{"formula": "a bilayer of GaSe-type GaInTe2 (Te-In-Ga-Te from the bottom) on GaSe-type GaInTe2 (Te-Ga-In-Te from the bottom) in AbbA BccB stacking", "case": "sites lettered from the bottom, anions in capitals", "xc": "r²SCAN+rVV10", "remark": "not checked against measurements", "vertical distance between the nearest atomic planes of adjacent layers [Å]": 3.444, "electrostatic potential difference (vacuum above minus vacuum below) [mV]": -25.8, "interlayer shear frequency ωS in the rigid-layer model [cm⁻¹]": 11.3, "interlayer breathing mode of rigid layers [cm⁻¹]": 20.1, "V_top − V_bottom (mean electrostatic potential at each layer's atoms) [mV]": -27.2, "Δne transferred from the lower to the upper layer [×10¹² cm⁻²]": 0.81}
{"formula": "ZrS2-supported SnSSe layer (S-Sn-Se bottom to top) in AbC AbC registry", "case": "stacking listed bottom to top, anions in uppercase, layers strained to a common in-plane lattice constant", "xc": "r²SCAN+rVV10", "remark": "not checked against measurements", "vertical distance between the nearest atomic planes of adjacent layers [Å]": 3.004, "electrostatic potential difference (vacuum above minus vacuum below) [mV]": 270.4, "interlayer shear frequency ωS in the rigid-layer model [cm⁻¹]": 18.7, "interlayer breathing mode of rigid layers [cm⁻¹]": 34.0, "Δne transferred from the lower to the upper layer [×10¹² cm⁻²]": 1.26}
{"formula": "bilayer of MoSiGeN4 (N-Si-N-Mo-N-Ge-N from the bottom) in AbBcBbA BaAcAaB stacking", "case": "stacking listed bottom to top, anions in uppercase", "xc": "r²SCAN+rVV10", "vertical distance between the nearest atomic planes of adjacent layers [Å]": 2.839, "interlayer shear frequency ωS in the rigid-layer model [cm⁻¹]": 23.4, "interlayer breathing mode of rigid layers [cm⁻¹]": 32.9}
{"formula": "a parallel bilayer of H-WTe2 on ZrS2 in AbC AbA stacking", "case": "sites lettered from the bottom, anions in capitals, strained to a common lattice", "xc": "LDA", "remark": "not checked against measurements; rough, as the gap is nearly or fully closed", "vertical distance between the nearest atomic planes of adjacent layers [Å]": 2.926, "electrostatic potential difference (vacuum above minus vacuum below) [mV]": 665.5, "interlayer shear frequency ωS in the rigid-layer model [cm⁻¹]": 22.6, "interlayer breathing mode of rigid layers [cm⁻¹]": 37.4}
{"formula": "GaSe-type In2SeTe bilayer in AbbA BaaB stacking with the layers facing each other through their Te planes, each layer Te-In-In-Se from the interface outward", "case": "stacking listed bottom to top, anions in uppercase", "xc": "optB86b-vdW", "remark": "not checked against measurements; sensitive to the choice of valence shells", "vertical distance between the nearest atomic planes of adjacent layers [Å]": 3.303}
{"formula": "bilayer of GaSe-type GaInSe2 (Se-Ga-In-Se from the bottom) in AbbA BccB stacking", "case": "stacking listed bottom to top, anions in uppercase", "xc": "r²SCAN+rVV10", "vertical distance between the nearest atomic planes of adjacent layers [Å]": 3.202, "interlayer shear frequency ωS in the rigid-layer model [cm⁻¹]": 13.0, "interlayer breathing mode of rigid layers [cm⁻¹]": 23.3}
{"formula": "a parallel bilayer of GaS in AbbA BccB stacking", "case": "under a vertical pressure of 1 GPa, sites lettered from the bottom, anions in capitals", "xc": "rev-vdW-DF2", "remark": "not checked against measurements", "vertical distance between the nearest atomic planes of adjacent layers [Å]": 2.965, "electrostatic potential difference (vacuum above minus vacuum below) [mV]": -23.1, "interlayer shear frequency ωS in the rigid-layer model [cm⁻¹]": 20.1, "interlayer breathing mode of rigid layers [cm⁻¹]": 37.6, "V_top − V_bottom (mean electrostatic potential at each layer's atoms) [mV]": -23.1}
{"formula": "R-type MoSi2N4 bilayer with AbBcBbA BcCaCcB stacking", "case": "compressed along the stacking direction at 2 GPa, stacking written bottom first, anions in caps", "xc": "rev-vdW-DF2", "remark": "not checked against measurements", "vertical distance between the nearest atomic planes of adjacent layers [Å]": 2.829, "electrostatic potential difference (vacuum above minus vacuum below) [mV]": 199.9, "interlayer shear frequency ωS in the rigid-layer model [cm⁻¹]": 22.2, "interlayer breathing mode of rigid layers [cm⁻¹]": 42.8, "V_top − V_bottom (mean electrostatic potential at each layer's atoms) [mV]": 195.1}
{"formula": "stack of two WSSe monolayers with opposing dipoles (S-W-Se/Se-W-S) in the AbA BcB arrangement", "case": "compressed along the stacking direction at 8 GPa, stacking written bottom first, anions in caps", "xc": "LDA", "remark": "not checked against measurements", "vertical distance between the nearest atomic planes of adjacent layers [Å]": 2.647, "electrostatic potential difference (vacuum above minus vacuum below) [mV]": -123.1, "interlayer shear frequency ωS in the rigid-layer model [cm⁻¹]": 32.9, "interlayer breathing mode of rigid layers [cm⁻¹]": 55.3, "EVB(K) − E_(VB−1)(K) [meV]": 182, "V_top − V_bottom (mean electrostatic potential at each layer's atoms) [mV]": -116.6}
{"formula": "AbC AcB-stacked antiparallel heterobilayer of CdCl2 on SnSe2", "case": "stacking listed bottom to top, anions in uppercase, layers strained to a common in-plane lattice constant", "xc": "rev-vdW-DF2", "remark": "not checked against measurements; sensitive to the choice of valence shells", "vertical distance between the nearest atomic planes of adjacent layers [Å]": 3.078}
{"formula": "bilayer of GaSe-type GaInSe2 (Se-Ga-In-Se from the bottom) on SnSe2 in AbC AbbA stacking", "case": "stacking listed bottom to top, anions in uppercase, layers strained to a common in-plane lattice constant", "xc": "LDA", "remark": "not checked against measurements", "vertical distance between the nearest atomic planes of adjacent layers [Å]": 2.844, "electrostatic potential difference (vacuum above minus vacuum below) [mV]": -138.1, "interlayer shear frequency ωS in the rigid-layer model [cm⁻¹]": 18.3, "interlayer breathing mode of rigid layers [cm⁻¹]": 26.4}
{"formula": "bilayer of α-In2Se3-type Ga2Te3 (fourfold side down) in AbBcA CbBaC stacking", "case": "stacking listed bottom to top, anions in uppercase", "xc": "r²SCAN+rVV10", "remark": "rough, as the gap is nearly or fully closed; a layer's own planes slip at some shifts, so it may keep its form only by symmetry", "vertical distance between the nearest atomic planes of adjacent layers [Å]": 3.431, "interlayer shear frequency ωS in the rigid-layer model [cm⁻¹]": 11.2, "interlayer breathing mode of rigid layers [cm⁻¹]": 18.6}